First-principles data

According to r2SCAN+rVV10, vanadium (V, which isn't a vacancy) on Sb's site in BiSbTe3 (P2/m) (an ordered alloy) has a Bader charge of the V atom (defect charge 0) of 1.17 e and a Bader charge of the V atom (defect charge -1) of 1.07 e.